Computed values

## an N vacancy near the interface of SiO2 on GaN(1-100), 3.3 Å into the GaN from interface 1, at a site bonded to 4 Ga
TASK results
remark: one site in one model; shallow levels aren't counted
stable charge state at the VBM of GaN: 3 e
charge state with the lowest formation energy for EF at the CBM of GaN: -1 e

## interstitial H near the interface of HfO2 on GaN(0001), 2.5 Å into the GaN from interface 1, the Ga face, (0001), of GaN against HfO2, bonded to 1 N at charge +1, bonded to 3 Ga at charge -1
r²SCAN results
remark: one site in one model; shallow levels aren't counted
stable charge state at the VBM of GaN: 1 e
charge state with the lowest formation energy for EF at the CBM of GaN: -1 e

## N dangling bond back-bonded to two Si with F added, near the interface of Si3N4 with the polar faces of GaN, N-face (000-1) GaN/a-Si3N4 interface 2, 2.5 Å into the Si3N4
HSE results
remark: one site in one model; shallow levels aren't counted; a lower structure may be missing; the passivant doesn't stay bonded at the defect; the defect moves or rebonds away from this site
stable charge state at the VBM of GaN: 2 e
charge state with the lowest formation energy for EF at the CBM of GaN: 0.00 e